We ran HSE on the (010) face of IrF4 (space group Fdd2) (thickness t = 16.7 Å) and found that its largest spin moment on one atom is 1.549 μB. When the (110) face of Al2AuTi3 (space group P4/mmm) (thickness t = 6.0 Å) is calculated with HSE (remark: doubtful: it includes the strain energy of another functional's geometry), the surface energy is 1.80 J/m2. We ran HSE on the neutral Y_Al defect (5-fold site) in Al4AuPdY2 (space group Amm2) (32 atoms per supercell) and found that its density of states within about 0.4 eV of the Fermi level is 0.256 states/eV per atom. We ran r²SCAN on the (11-20) face of Al2In2P3As (space group P3m1) (thickness t = 8.1 Å) and found that its electron affinity is 3.60 eV. We ran r²SCAN on Y2S2Se (space group Immm) and found that its lattice constant a is 4.035 Å, its lattice constant b is 5.381 Å and its lattice constant c is 12.74 Å. When the (010) face of CdPb3SeTe3 (space group Amm2) (thickness t = 17.6 Å) is calculated with HSE, the mean distance to the nearest neighbour is 2.923 Å, the distance between the film's outermost nuclei is 17.94 Å and the shortest distance between two atoms is 2.660 Å. When a free-standing 2D crystal of PdTeI2 (space group P21/m) (thickness 1 layer) is calculated with optB88-vdW, the ionization energy is 5.85 eV. When V2SrO6 (space group C2/c) is calculated with PET-OMat-S (machine-learned potential) (remark: without LO-TO splitting), the top optical phonon is 942 cm-1. When the (100) face of Ag2Au5 (space group C2/c) (thickness t = 12.8 Å) is calculated with GGA-PBEsol, the surface energy is 1.26 J/m2. We ran GGA-PBEsol on the (100) face of Ta2Si (space group I4/mcm) (thickness t = 6.1 Å) and found that its surface energy is 3.52 J/m2. We ran WC on Mg substituting for Nb (12-fold site) in Nb3B2 (space group P4/mbm) (1 in 18) and found that its density of states within about 0.4 eV of the Fermi level is 0.357 states/eV per atom. When the (110) surface of TiNbRu2 (space group P4/mmm) (8.6 Å film) is calculated with r²SCAN, the calculated band gap is 0.00 eV. When PbMg4P2As2 (space group P4/mmm) is calculated with GGA-PBEsol, the density of states within about 0.4 eV of the Fermi level is 0.496 states/eV per atom. We ran r2SCAN+rVV10 on the Sb_Te defect (site 1 of 3) in ordered PbSe0.375Te0.625 (space group P2/m) (site fraction 1/10) (remark: doubtful: it includes the strain energy of another functional's geometry) and found that its substitution energy is 1.49 eV. When Cu2Pd5NiMg8 (space group P2/m) is calculated with MACE-MPA-0 (machine-learned potential), the bulk modulus is 80 GPa. We ran r²SCAN on a neutral V vacancy in VCrB2 (space group Amm2) (28-atom cell) and found that its mean outward shift of the defect site's first shell of neighbours is -0.050 Å and its largest shift of a host atom is 0.055 Å.